1. NbSe2 (P63/mmc), P substituting for Se (site 2 of 2), 1 in 32: r2SCAN+D3(BJ) cell parameter a 3.472 Å, c-axis lattice parameter 24.87 Å, avg. dopant–NN distance (3 neighbors) 2.444 Å, relative change in volume per atom -0.440 %
2. Mg3Cd3Hg9PTe14 (Cm): r2SCAN cell parameter a 7.963 Å, lattice parameter b 13.79 Å, c-axis lattice parameter 18.90 Å
3. intermetallic Pt3Sn2 (Cmcm), Cd_{Sn} defect (7-fold site), 1/12 substitution: r2SCAN cell parameter a 3.817 Å, lattice parameter b 12.55 Å, c-axis lattice parameter 7.876 Å, avg. dopant–NN distance (7 neighbors) 2.756 Å, relative change in volume per atom -0.207 %
4. rhodium platinum germanide (RhPtGe2) (Pmn21): r2SCAN cell parameter a 3.628 Å, lattice parameter b 5.555 Å, c-axis lattice parameter 6.242 Å, density 11.70 g/cm^3, average nearest-neighbor distance ⟨d_NN⟩ 2.470 Å, shortest interatomic distance 2.458 Å
5. PbCd2ZnSe4 (Cm), Li substituting for Zn, 1 in 4: r2SCAN cell parameter a 15.52 Å, lattice parameter b 4.314 Å, c-axis lattice parameter 7.964 Å, avg. dopant–NN distance (4 neighbors) 2.560 Å, relative change in volume per atom 0.322 %
6. intermetallic Nb4Mo3Ni (Pmmm): PBEsol cell parameter a 3.201 Å, lattice parameter b 4.460 Å, c-axis lattice parameter 8.850 Å, density 9.438 g/cm^3, average nearest-neighbor distance ⟨d_NN⟩ 2.701 Å, avg. distance from Ni to its 8 NNs 2.724 Å
7. titanium trisulfide (P21/m), Pb_{S} defect (site 3 of 3), 1/24 substitution: r2SCAN+rVV10 cell parameter a 5.089 Å, lattice parameter b 3.376 Å, c-axis lattice parameter 8.916 Å, avg. dopant–NN distance (4 neighbors) 2.896 Å, relative change in volume per atom 2.420 %
8. Ca2CdAsSb (Cmc21): r2SCAN cell parameter a 4.443 Å, lattice parameter b 16.59 Å, c-axis lattice parameter 7.618 Å, density 4.605 g/cm^3, average nearest-neighbor distance ⟨d_NN⟩ 2.851 Å, avg. distance from As to its 6 NNs 2.888 Å
9. intermetallic Ti5Cu3 (P4/mmm), Mg_{Ti} defect (site 2 of 3), 1/20 substitution: r2SCAN cell parameter a 2.899 Å, c-axis lattice parameter 14.29 Å, avg. dopant–NN distance (12 neighbors) 2.839 Å, relative change in volume per atom 0.425 %
10. intermetallic RuSn2 (I4/mcm), Pb_{Ru} defect, 1/8 substitution: r2SCAN cell parameter a 6.549 Å, c-axis lattice parameter 5.769 Å, avg. dopant–NN distance (10 neighbors) 2.991 Å, relative change in volume per atom 5.030 %
11. intermetallic MoIrRh3Ni3 (P-4m2): r2SCAN (remark: doubtful: the result may have an error that comes from the set-up or the analysis) cell parameter a 3.694 Å
12. scandium aluminum nitride (Sc6Al2N) (Fm-3m), Pb_{Al} defect, 1/8 substitution: r2SCAN cell parameter a 8.888 Å, avg. dopant–NN distance (12 neighbors) 3.199 Å, relative change in volume per atom 0.771 %